Computed values

KHgS (C2/m), (001) surface, 14.2 Å film / PBE0@PBE / electron affinity χ: 1.5 eV
Ca4O11Ti4 (Pm), V_{Ti}[0] center (5-fold site), 38-atom host supercell / SOGGA11 / total spin moment m_s of the cell: 0.000 μB / maximum site-projected spin moment: 0.000 μB
Ni2CuAl (I4/mmm), Ge substituting for Al, 1 in 8 / N12 / N(E) within ~0.4 eV of E_F: 0.376 states/eV per atom
Ge4Se5O3 (P1) / DFT-r2SCAN / average electron effective mass: 0.38 mₑ
AlCo3Hf2 (P6_3/mmc), (10-10) facet, 13.0 Å thick film / AM05 (remark: doubtful: it includes the strain energy of another functional's geometry) / E_surf: 2.9 J/m2
NbO8TiW2 (Cmmm), (010) facet, 10.3 Å thick film / DFT-r2SCAN / mean NN distance: 1.959 Å / vertical distance between the film's topmost and bottommost nuclei: 10.02 Å / shortest interatomic contact: 1.835 Å
Cd2HgSe5Zn2 (R3m), (11-20) facet, 8.3 Å thick film / DFT-HSE06 / ionization potential (IP): 6.2 eV
NbRh (Pmma) / BEEF-vdW / N(E) within ~0.4 eV of E_F: 0.916 states/eV per atom
CoNi2Si4Ti2 (P3m1), (11-20) facet, 7.7 Å thick film / r2SCAN+rVV10 / N(E) within ~0.2 eV of E_F: 0.553 states/eV per atom
SrAgGe3 (I4mm) / DFT-PBEsol / cell volume per atom: 21 Å3/atom
InPd2 (Pnma) / DFT-r2SCAN / cell volume per atom: 17 Å3/atom
LuO4Ta (P2_1/c) / DFT-PBEsol / calculated width of the largest electronic gap close to E_F: 3.674 eV / calculated energy gap between occupied and unoccupied states: 3.674 eV
CrFe2AlB4 (Pmmm), Ge substituting for Al, 1 in 4 / DFT-HSE06 / N(E) within ~0.4 eV of E_F: 0.185 states/eV per atom / spin polarisation near the Fermi level: -9.85 % / total spin moment m_s of the cell: 21.96 μB / maximum site-projected spin moment: 2.322 μB
CoZnZr (P-62m), (10-10) facet, 17.6 Å thick film / DFT-PBEsol / N(E) within ~0.2 eV of E_F: 0.835 states/eV per atom
Hf4N8Nb3Ta (Pm), W_{Hf} center (site 3 of 4), on 1 of 8 sublattice sites / DFT-PBEsol / N(E) within ~0.4 eV of E_F: 0.270 states/eV per atom
PSb2Y3 (C2/m) / DFT-HSE06 / calculated bandgap: 0.0 eV
C3NbTaV (I4mm), (110) facet, 6.5 Å thick film / vdW-DF2 / N(E) within ~0.2 eV of E_F: 0.551 states/eV per atom
Fe2Ni2PdPt (P4/mmm), (110) facet, 11.1 Å thick film / DFT-HSE06 (remark: doubtful: the cells may be in different spin or electronic states, so their differences needn't come from the stated change) / net magnetic moment μ: 1.5 μB/atom
C (P6/mmm), N substituting for C, 1 in 36 / DFT-HSE06 / calculated energy gap between occupied and unoccupied states: 0.000 eV
Ni2SnSb (Pmmn) / r2SCAN+SOC / N(E) within ~0.4 eV of E_F: 0.472 states/eV per atom
MoNb2S8Ta (Cm), Ta_{Nb}[0] center (site 2 of 2), 24 atoms per supercell, pure elements as reference / r2SCAN+rVV10+SOC (remark: doubtful: it includes the strain energy of another functional's geometry) / E_f: 0.0 eV
Mg4Sr (I4/m), (001) facet, 10.6 Å thick film / vdW-DF-cx (remark: doubtful: it includes the strain energy of another functional's geometry) / E_surf: 0.8 J/m2
NbW (Cmmm), (010) facet, 9.1 Å thick film / rMS-RPBEl / N(E) within ~0.2 eV of E_F: 0.832 states/eV per atom
MnFe3Co2 (Cmmm), (010) surface, 6.0 Å film / DFT-HSE06 / calculated bandgap: 0.0 eV